DFT results

crystal & case & theory & remark & result \\
\hline
slab of hexagonal wurtzite GaN(0001) in contact on both sides with the (0001) surface of short-circuited rhenium electrodes & 8 cation planes thick, hcp Re strained to fit the film, abrupt single-domain model, planes counted from the interface that the polarization points away from & r²SCAN+rVV10 & not checked against measurements & average cation Bader charge in cation layer 7 1.61 e; average cation Bader charge in cation layer 8 1.25 e \\
shorted MIM capacitor with a wurtzite Al0.67Sc0.33N(0001) dielectric and Al(111) electrodes & 8 cation planes thick, ordered alloy with zigzag chains of the rarer cation, fcc Al strained to fit the film, abrupt single-domain model, with 2/3 N added for each outermost cation at its top interface, polarized toward the top interface, planes counted from the interface that the polarization points away from & r²SCAN+rVV10 & not checked against measurements; an electrode reconstructed & average cation Bader charge in cation layer 7 2.23 e; average cation Bader charge in cation layer 8 2.21 e \\
shorted MIM capacitor with a wurtzite AlN(0001) dielectric and Rh(001) electrodes & 8-cation-layer monodomain film, abrupt interfaces, face-centered cubic rhodium strained to match, polarization pointing from the first layer to the last & r²SCAN+rVV10 & not checked against measurements & average cation Bader charge in cation layer 7 2.39 e; average cation Bader charge in cation layer 8 2.29 e \\
shorted BaTiO3-based FeCAP (P4mm phase, (001) orientation) with Pd(001) electrodes & 16 cation planes thick, ending in TiO2 below and BaO above, fcc Pd strained to fit the film, abrupt single-domain model, polarized toward the top interface, planes counted from the interface that the polarization points away from & r²SCAN+rVV10 & not checked against measurements & average cation Bader charge in cation layer 7 2.28 e; average cation Bader charge in cation layer 8 1.56 e; average cation Bader charge in cation layer 9 2.28 e; average cation Bader charge in cation layer 10 1.56 e; average cation Bader charge in cation layer 11 2.29 e; average cation Bader charge in cation layer 12 1.56 e \\
a shorted capacitor of polar (Pca21) Hf0.5Zr0.5O2 (001) between Zr(0001) electrodes & 8 cation planes thick, ordered alloy, hcp Zr strained to fit the film, abrupt single-domain model, polarization counted from cubic fluorite, planes counted from the interface that the polarization points away from & r²SCAN+rVV10 & not checked against measurements; the electrode is strained by up to 6.6%; an electrode reconstructed & average cation Bader charge in cation layer 7 2.66 e; average cation Bader charge in cation layer 8 2.00 e \\
shorted MIM capacitor with a wurtzite AlN(0001) dielectric and Al(111) electrodes & 10-cation-layer monodomain film, abrupt interfaces, face-centered cubic aluminum strained to match, polarization pointing from the first layer to the last & r²SCAN+rVV10 & not checked against measurements; an electrode reconstructed & average cation Bader charge in cation layer 7 2.40 e; average cation Bader charge in cation layer 8 2.40 e; average cation Bader charge in cation layer 9 2.40 e; average cation Bader charge in cation layer 10 2.13 e \\
shorted Hf0.5Zr0.5O2-based FeCAP (Pca21 phase, (001) orientation) with Mo(001) electrodes & 8 cation planes thick, ordered alloy, bcc Mo strained to fit the film, abrupt single-domain model, polarization counted from cubic fluorite, planes counted from the interface that the polarization points away from & r²SCAN+rVV10 & not checked against measurements; the electrode is strained by up to 5.6% & average cation Bader charge in cation layer 7 2.67 e; average cation Bader charge in cation layer 8 2.27 e \\
shorted FeCAP made of (001)-oriented Pca21 ZrO2 and Zr(0001) electrodes & 8 cation planes thick, hcp Zr strained to fit the film, abrupt single-domain model, polarization counted from cubic fluorite, planes counted from the interface that the polarization points away from & r²SCAN+rVV10 & not checked against measurements; the electrode is strained by up to 6.2%; an electrode reconstructed & average cation Bader charge in cation layer 7 2.54 e; average cation Bader charge in cation layer 8 2.05 e \\
shorted MIM capacitor with a wurtzite AlN(0001) dielectric and W(110) electrodes & 8 cation planes thick, bcc W strained to fit the film, abrupt single-domain model, polarized from bottom to top, with one N moved from the film's outermost layer into the electrode at the top interface, one per 42 Å², neutral cell, planes counted from the interface that the polarization points away from & r²SCAN+rVV10 & not checked against measurements & average cation Bader charge in cation layer 7 2.37 e; average cation Bader charge in cation layer 8 1.98 e \\
wurtzite AlN(0001) thin film sandwiched between IrAl(110) electrodes under short-circuit conditions & 8 cation planes thick, CsCl-type IrAl strained to fit the film, abrupt single-domain model, polarized from bottom to top, with one N moved from the film's outermost layer into the electrode at the bottom interface, one per 83 Å², neutral cell, planes counted from the interface that the polarization points away from & r²SCAN+rVV10 & not checked against measurements; the electrode is strained by up to 5.8%; an electrode reconstructed & average cation Bader charge in cation layer 7 2.40 e; average cation Bader charge in cation layer 8 2.27 e \\
shorted FeCAP made of (001)-oriented Pca21 Hf0.5Zr0.5O2 and W(110) electrodes & 8 cation planes thick, ordered alloy, bcc W strained to fit the film, abrupt single-domain model, polarization counted from cubic fluorite, with 1/2 F added for each outermost cation at its top interface, polarized away from the top interface, planes counted from the interface that the polarization points away from & r²SCAN+rVV10 & not checked against measurements & average cation Bader charge in cation layer 7 2.66 e; average cation Bader charge in cation layer 8 2.28 e \\
wurtzite AlN(0001) thin film sandwiched between MoSi2(110) electrodes under short-circuit conditions & 8 cation planes thick, tetragonal MoSi2 strained to fit the film, abrupt single-domain model, planes counted from the interface that the polarization points away from & r²SCAN+rVV10 & not checked against measurements; an electrode reconstructed & average cation Bader charge in cation layer 7 2.40 e; average cation Bader charge in cation layer 8 2.26 e \\
wurtzite Al0.67Sc0.33N(0001) capacitor with N-terminated WN(0001) electrodes under short-circuit boundary conditions & 8 cation planes thick, ordered alloy with zigzag chains of the rarer cation, NiAs-type WN strained to fit the film, abrupt single-domain model, planes counted from the interface that the polarization points away from & r²SCAN+rVV10 & not checked against measurements; an electrode reconstructed & average cation Bader charge in cation layer 7 2.23 e; average cation Bader charge in cation layer 8 2.25 e \\
a shorted capacitor of polar (Pca21) ZrO2 (001) between NiO2-ended LaNiO3(001) electrodes & 8 cation planes thick, cubic perovskite LaNiO3 strained to fit the film, abrupt single-domain model, polarization counted from cubic fluorite, planes counted from the interface that the polarization points away from & r²SCAN+rVV10 & not checked against measurements; the electrode is strained by up to 5.7%; an electrode reconstructed & average cation Bader charge in cation layer 7 2.69 e; average cation Bader charge in cation layer 8 2.67 e \\
shorted FeCAP made of (001)-oriented Pca21 HfO2 and (111)-oriented, carbon-terminated TaC electrodes & 8 cation planes thick, rock-salt TaC strained to fit the film, single domain, polarization counted from cubic fluorite, planes counted from the interface that the polarization points away from & r²SCAN+rVV10 & not checked against measurements; an electrode reconstructed; an interface reacted & average cation Bader charge in cation layer 7 2.65 e; average cation Bader charge in cation layer 8 2.51 e \\
shorted FeCAP made of (001)-oriented Pca21 HfO2 and (111)-oriented, nitrogen-terminated ZrN electrodes & 8 cation layers thick, rock-salt ZrN strained to match the film, abrupt interfaces, single domain, polarization referenced to cubic fluorite, layers numbered from the interface the polarization points away from & r²SCAN+rVV10 & not checked against measurements; the electrode is strained by up to 6.9%; an electrode reconstructed & average cation Bader charge in cation layer 7 2.66 e; average cation Bader charge in cation layer 8 2.58 e \\
metal–ferroelectric–metal stack (P4mm BaTiO3 (001) film, RhAl (001) electrodes with Rh termination, short-circuited) & 17 cation layers, TiO2-terminated, CsCl-type RhAl strained to match the film, abrupt interfaces, single domain, layers numbered from the interface the polarization points away from & r²SCAN+rVV10 & not checked against measurements; the electrode is strained by up to 5.7% & average cation Bader charge in cation layer 7 2.30 e; average cation Bader charge in cation layer 8 1.56 e; average cation Bader charge in cation layer 9 2.29 e; average cation Bader charge in cation layer 10 1.56 e; average cation Bader charge in cation layer 11 2.29 e; average cation Bader charge in cation layer 12 1.56 e \\
a shorted capacitor of polar (Pca21) Hf0.5Zr0.5O2 (001) between Ir(110) electrodes & 8 cation planes thick, ordered alloy, fcc Ir strained to fit the film, abrupt single-domain model, polarization counted from cubic fluorite, planes counted from the interface that the polarization points away from & r²SCAN+rVV10 & not checked against measurements & average cation Bader charge in cation layer 7 2.67 e; average cation Bader charge in cation layer 8 2.45 e \\
shorted FeCAP made of (001)-oriented Pca21 Hf0.5Zr0.5O2 and Pt(110) electrodes & 8 cation planes thick, ordered alloy, fcc Pt strained to fit the film, abrupt single-domain model, polarization counted from cubic fluorite, polarized from bottom to top, with one O moved from the film's outermost layer into the electrode at the top interface, one per 79 Å², neutral cell, planes counted from the interface that the polarization points away from & r²SCAN+rVV10 & not checked against measurements; the electrode is strained by up to 5.7%; an electrode reconstructed; the defect is spread over several sites & average cation Bader charge in cation layer 7 2.66 e; average cation Bader charge in cation layer 8 2.47 e \\
shorted BaTiO3-based FeCAP (P4mm phase, (001) orientation) with Au(001) electrodes & 16 cation planes thick, ending in TiO2 below and BaO above, fcc Au strained to fit the film, abrupt single-domain model, polarized toward the top interface, reached by spontaneous reversal from the opposite polarity, planes counted from the interface that the polarization points away from & r²SCAN+rVV10 & not checked against measurements & average cation Bader charge in cation layer 7 2.30 e; average cation Bader charge in cation layer 8 1.56 e; average cation Bader charge in cation layer 9 2.30 e; average cation Bader charge in cation layer 10 1.56 e; average cation Bader charge in cation layer 11 2.30 e; average cation Bader charge in cation layer 12 1.56 e \\
(0001)-oriented wurtzite AlN between short-circuited silicon-terminated NiSi2(001) electrodes & 8 cation planes thick, fluorite-type NiSi2 strained to fit the film, abrupt single-domain model, planes counted from the interface that the polarization points away from & r²SCAN+rVV10 & not checked against measurements; an electrode reconstructed & average cation Bader charge in cation layer 7 2.39 e; average cation Bader charge in cation layer 8 2.30 e \\
slab of hexagonal wurtzite Al0.75Sc0.25N(0001) in contact on both sides with the (0001) surface of short-circuited zirconium electrodes & 8 cation planes thick, ordered alloy with zigzag chains of the rarer cation, hcp Zr strained to fit the film, single domain, planes counted from the interface that the polarization points away from & r²SCAN+rVV10 & not checked against measurements; an interface reacted & average cation Bader charge in cation layer 7 2.26 e; average cation Bader charge in cation layer 8 1.53 e \\
shorted KNbO3-based FeCAP (P4mm phase, (001) orientation) with Au(001) electrodes & 17 cation planes thick, ending in KO, fcc Au strained to fit the film, abrupt single-domain model, planes counted from the interface that the polarization points away from & r²SCAN+rVV10 & not checked against measurements & average cation Bader charge in cation layer 7 0.83 e; average cation Bader charge in cation layer 8 2.86 e; average cation Bader charge in cation layer 9 0.83 e; average cation Bader charge in cation layer 10 2.86 e; average cation Bader charge in cation layer 11 0.83 e; average cation Bader charge in cation layer 12 2.86 e \\
short-circuited TiN(001)/BaTiO3(001)/TiN(001) heterostructure with BaTiO3 in the tetragonal P4mm phase & 17 cation planes thick, ending in BaO, rock-salt TiN strained to fit the film, abrupt single-domain model, planes counted from the interface that the polarization points away from & r²SCAN+rVV10 & not checked against measurements; the electrode is strained by up to 6.1% & average cation Bader charge in cation layer 7 1.56 e; average cation Bader charge in cation layer 8 2.28 e; average cation Bader charge in cation layer 9 1.56 e; average cation Bader charge in cation layer 10 2.28 e; average cation Bader charge in cation layer 11 1.56 e; average cation Bader charge in cation layer 12 2.28 e \\
shorted SrRuO3(001)/PbTiO3(001)/SrRuO3(001) MFM stack (tetragonal P4mm ferroelectric, SrO electrode termination) & 17 cation planes thick, ending in TiO2, cubic perovskite SrRuO3 strained to fit the film, abrupt single-domain model, with Sn in place of all the outermost cations at its top interface, polarized away from the top interface, planes counted from the interface that the polarization points away from & r²SCAN+rVV10 & not checked against measurements & average cation Bader charge in cation layer 7 2.31 e; average cation Bader charge in cation layer 8 1.44 e; average cation Bader charge in cation layer 9 2.31 e; average cation Bader charge in cation layer 10 1.44 e; average cation Bader charge in cation layer 11 2.31 e; average cation Bader charge in cation layer 12 1.44 e \\
shorted MIM capacitor with a wurtzite AlN(0001) dielectric and Ag(110) electrodes & 8-cation-layer monodomain film, abrupt interfaces, face-centered cubic silver strained to match, polarization pointing from the first layer to the last & r²SCAN+rVV10 & not checked against measurements; the electrode is strained by up to 7.0%; an electrode reconstructed & average cation Bader charge in cation layer 7 2.40 e; average cation Bader charge in cation layer 8 2.24 e \\
shorted MIM capacitor with a wurtzite Al0.67Sc0.33N(0001) dielectric and Pt(111) electrodes & 12 cation monolayers, alloy ordered with zigzag chains of the minor cation, misfit taken up by straining the fcc Pt, atomically abrupt interfaces, no domain walls, numbering starts at the interface with negative polarization charge & r²SCAN+rVV10 & not checked against measurements & average cation Bader charge in cation layer 7 2.23 e; average cation Bader charge in cation layer 8 2.23 e; average cation Bader charge in cation layer 9 2.23 e; average cation Bader charge in cation layer 10 2.23 e; average cation Bader charge in cation layer 11 2.23 e; average cation Bader charge in cation layer 12 2.19 e \\
a shorted capacitor of polar (Pca21) Hf0.5Zr0.5O2 (001) between N-ended VN(111) electrodes & 8 cation planes thick, ordered alloy, rock-salt VN strained to fit the film, abrupt single-domain model, polarization counted from cubic fluorite, planes counted from the interface that the polarization points away from & r²SCAN+rVV10 & not checked against measurements; an electrode reconstructed & average cation Bader charge in cation layer 7 2.66 e; average cation Bader charge in cation layer 8 2.58 e \\
shorted SrIrO3(001)/PbTiO3(001)/SrIrO3(001) MFM stack (tetragonal P4mm ferroelectric, IrO2 electrode termination) & 17 cation planes thick, ending in PbO, cubic perovskite SrIrO3 strained to fit the film, abrupt single-domain model, planes counted from the interface that the polarization points away from & r²SCAN+rVV10 & not checked against measurements & average cation Bader charge in cation layer 7 1.43 e; average cation Bader charge in cation layer 8 2.30 e; average cation Bader charge in cation layer 9 1.43 e; average cation Bader charge in cation layer 10 2.30 e; average cation Bader charge in cation layer 11 1.43 e; average cation Bader charge in cation layer 12 2.30 e \\
(0001)-oriented wurtzite GaN between short-circuited niobium-terminated NbN(111) electrodes & 8 cation planes thick, rock-salt NbN strained to fit the film, single domain, planes counted from the interface that the polarization points away from & r²SCAN+rVV10 & not checked against measurements; an interface reacted & average cation Bader charge in cation layer 7 1.35 e; average cation Bader charge in cation layer 8 0.27 e \\
a shorted capacitor of wurtzite AlN (0001) between TiN(110) electrodes & 8 cation planes thick, rock-salt TiN strained to fit the film, abrupt single-domain model, planes counted from the interface that the polarization points away from & r²SCAN+rVV10 & not checked against measurements; the electrode is strained by up to 6.0% & average cation Bader charge in cation layer 7 2.40 e; average cation Bader charge in cation layer 8 2.20 e \\